Computed values

With PET-OMAD-S (machine-learned potential), we obtain for kesterite-type MgCu$_{2}$SnSe$_{4}$ an E$_{f}$ of -0.49 eV/atom. Calculations on Al$_{5}$In$_{3}$ in Amm2 with mBEEF yield an E$_{f}$ of 0.16 eV/atom. With DFT-PBEsol, we obtain for YRh$_{2}$PtB in P4/mmm an E$_{f}$ of -0.85 eV/atom. With rSCAN, we obtain for Rb$_{2}$TaSBr$_{5}$ in I4mm (remark: doubtful: it includes the strain energy of another functional's geometry) an E$_{f}$ of -1.62 eV/atom. With DFT-HSE06, we obtain for SrPtAl$_{2}$ in R3m (remark: doubtful: it includes the strain energy of another functional's geometry) an E$_{f}$ of -0.83 eV/atom. With RPA@r2SCAN, we obtain for P2O2S in P-3m1 an E$_{f}$ of -0.53 eV/atom. With PET-OMat-S (machine-learned potential), we obtain for Sc$_{2}$RuAl in Fm$\bar{3}$m an E$_{f}$ of -0.52 eV/atom. With AM05, we obtain for TiTaMoAl in F$\bar{4}$3m (remark: doubtful: it includes the strain energy of another functional's geometry) an E$_{f}$ of -0.22 eV/atom. Calculations on Ca2AuSi in Fm-3m with TM yield an E$_{f}$ of -0.49 eV/atom. Calculations on CsAlSi in P63/mmc with DFT (LDA) yield an E$_{f}$ of -0.04 eV/atom. Calculations on Cu$_{2}$CdPbS$_{2}$Se$_{2}$ in Fmm2 with DFT (LDA) (remark: doubtful: it includes the strain energy of another functional's geometry) yield an E$_{f}$ of -0.28 eV/atom. When Cs2TiCl6 (Fm-3m) is measured, the formation enthalpy is -1797 kJ/mol. Calculations on vacancy-ordered double perovskite Cs$_{2}$TiCl$_{6}$ with r2SCAN+D3(BJ) yield an E$_{f}$ of -2.22 eV/atom.